{"compound": "monoclinic zirconium(IV) oxide", "space_group": "P2₁/c, no. 14", "system": "pair made of Al replacing Zr and Ga replacing Zr, charge -2, atom: Al with 6 O at 1.87 to 2.24 Å, part of the defect", "method": "r²SCAN", "Bader charge of Al (ground state) [e]": 2.53}
{"compound": "magnesium monoxide (MgO)", "system": "pair made of Al replacing Mg and Li replacing Mg, charge 0, atom: Al with 6 O at 1.93 to 2.02 Å, part of the defect", "method": "r²SCAN", "Bader charge of Al (ground state) [e]": 2.50}